Simulation summary

DFT-LDA predicts that Zr3Se2SH3Cl3 (Cm) (remark: doubtful: it includes the strain energy of another functional's geometry) has a formation energy from the elements of -1.48 eV/atom. DFT (PBEsol) gives PtBaAs2 (Cmcm) (remark: without LO-TO splitting) a highest-frequency Γ mode without LO–TO splitting of 202 1/cm. DFT-LDA predicts that TiMnCoSn (F-43m) has a V/N of 13.1 Å³ per atom. DFT-LDA predicts that TiCo2Ge (Fm-3m) (+2% biaxial strain in the (110) plane) has a V/N of 11.9 Å³ per atom. HSE06 hybrid DFT predicts that Ru2YP2 (I4/mmm) (with the lattice vectors of ScRu2P2) has a calculated band gap of 0.00 eV. MACE-MPA-0+D3(BJ) (machine-learned potential) gives TaAlSr2O6 (R-3) a formation energy from the elements of -3.33 eV/atom. DFT-LDA predicts that ZnCu3Sc2Mg2 (P-4m2) has a near-Fermi-level density of states (DOS, window half-width ≈ 0.2 eV) of 0.613 states/eV per atom. LAK predicts that ScMgNS (P4/mmm) has a harmonic mean of the directional hole effective masses of 0.389 m₀.